Calculated properties

Q: What does GGA-PBEsol give for C15 HfCo$_2$ (remark: doubtful: two programs disagree under PBEsol)?
A: The spin polarization near the Fermi level is -1.81 %.

Q: What does r²SCAN give for the tetragonal Cr$_3$Rh$_4$(100) surface (I4/mmm, tetragonal) (6.6 Å film) (remark: doubtful)?
A: The spin polarization near the Fermi level is 6.79 % and the highest spin moment of any atom is 3.101 Bohr magnetons.

Q: What does GGA-PBEsol give for the tetragonal FeZn$_2$(110) surface (I4/mmm, tetragonal) (5.5 Å film) (remark: doubtful)?
A: The spin polarization near the Fermi level is -51.03 %.

Q: What does WC give for a (001)-oriented slab of Co$_2$Pt (about 11 Å thick, with Fe for the outermost Co) (remark: doubtful)?
A: The spin polarization near the Fermi level is -73.35 %.

Q: What does r2SCAN+D3(BJ) give for monoclinic Hf$_2$VSnSe$_8$ (P2/m, monoclinic) (remark: not the ground state)?
A: The spin polarization near the Fermi level is 52.11 % and the highest spin moment of any atom is 1.357 Bohr magnetons.

Task: estimate the r²SCAN result for the (0001) surface of MnAu3 (P63/mmc) (4.7 Å film) (remark: not the ground state; doubtful).
Answer: spin polarization near the Fermi level -12.98 %

Task: estimate the HSEsol result for the hexagonal CoCu$_2$(11-20) surface (P-6m2, hexagonal) (4.9 Å film) (remark: doubtful).
Answer: spin polarization near the Fermi level -5.46 %

Q: What does GGA-PBEsol give for the trigonal Co$_6$PdNi(11-20) surface (P3m1, trigonal) (5.0 Å film) (remark: doubtful)?
A: The spin polarization near the Fermi level is -69.88 %.

Q: What does GGA-PBEsol give for Ir2Ni3Pt9Ag2 (I4/mmm)?
A: The spin polarization near the Fermi level is -15.45 %, the highest spin moment of any atom is 0.672 Bohr magnetons and the mixing enthalpy with respect to P4/mmm IrNi$_6$Ag and P4/mmm IrPt$_6$Ag is -42.44 meV/atom.

Q: What does GGA-PBEsol give for triclinic CrSi$_4$P$_4$ (P1, triclinic) (remark: doubtful: the average over energy may be far from the value at the Fermi level itself, and can even change the other way)?
A: The spin polarization near the Fermi level is -83.85 %.

Q: What does r²SCAN give for the tetragonal CsCuCoS$_2$(100) surface (I-4m2, tetragonal) (3.8 Å film) (remark: doubtful)?
A: The spin polarization near the Fermi level is 22.87 %.

Task: estimate the r2SCAN+rVV10 result for a neutral vacancy on the Ni sublattice (V$_{\mathrm{Ni}}$) in orthorhombic MgNi$_2$O$_4$ (Cmcm, orthorhombic) (42-atom cell) (remark: doubtful: the average over energy may be far from the value at the Fermi level itself, and can even change the other way).
Answer: spin polarization near the Fermi level 60.42 %